According to r2SCAN, a Cl_i center in La2MgNbO6 in P21/c (remark: with one O atom pushed out of its site, with the framework broken) has a binding energy for single-Cl insertion of -0.91 eV. According to r2SCAN, AgCuS in Pnma has a r2SCAN-calculated ε_inf of 10.55. At the r2SCAN level, LaPtAl in Pnma shows a volumetric mass density of 9.18 g/cm3, an energy relative to competing phases of -21 meV per atom, an energy of cohesion of 5.53 eV atom⁻¹ and a N(E_F) of 0.42 per eV per atom. According to r2SCAN, Fe3GaSi2 in P4/mmm has an average volume per atom of 10.6 Å^3/atom. According to r2SCAN, HoNi4In6 in I-42m has a shear modulus μ of 57 GPa and a Young modulus of 143 GPa. At the r2SCAN+rVV10 level, Nb3SeS3 in P21/m shows a shear modulus μ of 53 GPa and a Young modulus of 135 GPa. According to HSE06, SrSn2O3 in Pcca has a computed E_g (direct) of 3.25 eV and a computed E_gap with SO coupling of 3.00 eV. At the r2SCAN level, Ba2DyCu2CoO7 in Ima2 (remark: 4f moments left out) shows a magnetic moment per atom of 0.00 μB/atom. At the r2SCAN level, a (211)-oriented Li2MgIr surface in P-43m shows a surface energy per unit area of 0.90 J/m². At the r2SCAN level, Cu9Ta16O48 in Fmmm shows a B_0 of 202 GPa. According to r2SCAN+rVV10, Mg2CdSe3 in Cc has a magnetic moment per atom of 0.00 μB/atom. According to r2SCAN, Sc5SbTe5 in C2/m has a computed electronic band gap of 0.00 eV. According to r2SCAN, La11V4O26 in P-1 has a computed electronic band gap of 0.00 eV. At the r2SCAN level, Ni3(O2)4 in R-3 shows an elongation of the equilibrium crystal shape of 1, a flatness of the minimum-surface-energy crystal shape of 1.16, an average surface energy γ_avg of the Wulff particle of 0.83 J/m² and an E_form (5 nm NP) of -0.487 eV atom⁻¹. At the r2SCAN+rVV10 level, SnIr2O6 in P-31m shows a volumetric mass density of 9.97 g/cm3, an energy relative to competing phases of 194 meV per atom and an energy of cohesion of 5.09 eV atom⁻¹. According to HSE06, ordered GeTe0.75Se0.25 in R3m has a computed E_g (direct) of 0.49 eV and a computed E_gap with SO coupling of 0.43 eV. According to PBEsol, Pt3SnBi5 in P31m has a formation energy from the elements of -0.26 eV atom⁻¹. According to r2SCAN, BiScO3 in R3c has a formation energy from the elements of -2.55 eV atom⁻¹. According to r2SCAN, ScMnPt2 in P4/mmm has a formation energy from the elements of -1.05 eV atom⁻¹. At the r2SCAN level, ZnAlPSe in R3m shows a volumetric mass density of 3.91 g/cm3, an energy relative to competing phases of 9 meV per atom and an energy of cohesion of 3.53 eV atom⁻¹. According to HSE06, Mg2CdWO6 in R3 has a computed E_g (direct) of 4.47 eV, a volumetric mass density of 6.44 g/cm3 and an energy relative to competing phases of 24 meV per atom. At the r2SCAN level, a (20-23)-oriented ZrTi2N surface in P63/mmc shows a surface energy per unit area of 1.97 J/m². According to r2SCANh, kanonaite (MnAlSiO5) has an average volume per atom of 11.4 Å^3/atom. According to r2SCAN+U, CaAg2O4 in I41/a has a B_0 of 111 GPa. At the r2SCAN level, Sr2PtAs2 in Cmc21 shows a computed E_g (direct) of 1.15 eV. At the r2SCAN level, a V_La⁰ center in La2IrCu3 in Fmmm (La-rich) shows an energy of formation of 3.59 eV. According to r2SCAN, a (100)-oriented Pd6Ag5Ga surface in Immm has a WF of 4.71 eV. According to r2SCAN, Ti3Pt in Pm-3n has a volumetric mass density of 8.82 g/cm3, an energy relative to competing phases of -117 meV per atom, an energy of cohesion of 5.63 eV atom⁻¹ and a N(E_F) of 0.71 per eV per atom. According to r2SCAN, LaZrN2 in R-3m has an elongation of the equilibrium crystal shape of 1.05, a flatness of the minimum-surface-energy crystal shape of 1, an area fraction of the dominant facet family in the Wulff shape of 97 %, an average surface energy γ_avg of the Wulff particle of 1.06 J/m², an E_form (5 nm NP) of -1.617 eV atom⁻¹ and a particle sphericity from the Wulff construction of 0.82. According to G0W0 from r2SCAN, before the exciton, C6H8N4S in C2/c has a computed G0W0 band gap without excitonic effects of 5.16 eV. According to r2SCAN, V2Al3 in P4/m has an average volume per atom of 14.2 Å^3/atom. At the r2SCAN level, TaNi2Al5 in I4/mmm shows an average volume per atom of 13.7 Å^3/atom.